DFT results

K<sub>2</sub>Zr(BO<sub>3</sub>)<sub>2</sub> [R-3m, #166]; HSE06, on the structure from r²SCAN; high-frequency dielectric constant (HSE06) 2.92
ScOCl [Pmmn, #59]; HSE06, on the structure from r²SCAN; high-frequency dielectric constant (HSE06) 3.16
SrZnCl<sub>4</sub> [I4<sub>1</sub>/a, #88]; HSE06, on the structure from r²SCAN+rVV10; high-frequency dielectric constant (HSE06) 2.96
LiVO3 [R3c]; HSE06, on the structure from r²SCAN; high-frequency dielectric constant (HSE06) 5.00
Li<sub>9</sub>Br<sub>7</sub>Cl<sub>2</sub> [Fm-3m, #225]; HSE06, on the structure from r²SCAN+rVV10; high-frequency dielectric constant (HSE06) 3.18
LiTa(BO<sub>3</sub>)<sub>2</sub> [R-3, #148]; HSE06, on the structure from r²SCAN; high-frequency dielectric constant (HSE06) 3.37
BaBO<sub>2</sub>(OH) [P2<sub>1</sub>/c, #14]; HSE06, on the structure from r²SCAN; high-frequency dielectric constant (HSE06) 2.88
KAgF<sub>4</sub> [C2/m, #12]; HSE06, on the structure from r²SCAN; high-frequency dielectric constant (HSE06) 2.27